Mg$_{2}$O$_{6}$SiZr (R3) was studied in PBEsol+U (remark: doubtful), where its hole mass (harmonic mean over directions) equals 2.507 m_e. Within PBE, ordered Al$_{0.5}$In$_{1.5}$O$_{3}$ (R3) (-3% biaxial strain in the (10-10) plane, other dimensions held) is found to have a mean distance to the nearest neighbour of 1.970 Å, a shortest distance from In to its first shell of neighbours of 2.081 Å and a longest distance from In to its first shell of neighbours of 2.289 Å. Zr3GeO8 (Pmmm) (+2% uniaxial strain along [010]) was studied in PBE, where its electron effective mass equals 0.34 m_e. Fe$_{2}$Mn$_{3}$Pt$_{3}$ (P4mm) was studied in PBEsol (remark: doubtful), where its theoretical band gap equals 0.0 eV. N$_{5}$Sc$_{4}$Y (R$\bar{3}$m) was studied in MACE-MPA-0 (machine-learned potential), where its volume equals 12 Å³/atom. HfO$_{3}$Zn (R3c) (-2% biaxial strain in the (11-20) plane) was studied in PBE, where its hole mass (harmonic mean over directions) equals 3.106 m_e, its energy relative to the unstrained cell equals 8.750 meV/atom and its mean in-plane stress, positive in tension equals -5.797 GPa. Within PBEsol, NbP (I4$_{1}$md) (-0.75% biaxial strain in the (110) plane) is found to have a volume of 15 Å³/atom. Within PBEsol, Al3PAs2 (I-4m2) is found to have a transverse speed of sound in a polycrystal of 3.554 km/s and an elastic Debye temperature of 419.8 K.